At the HSE06 level, the B_{Al}–Vac_{N} center in aluminum nitride (net spin 1 μB at charge -2 and 0 μB at charge -3, in a metastable form at charge -2) (remark: it has rearranged away from the named sites; one charge is never the lowest (negative U); the same atoms are lower as another defect) shows a (2-/3-) defect level above the top of the valence band of 4.96 eV and a (2-/3-) defect level below the bottom of the conduction band of 0.63 eV.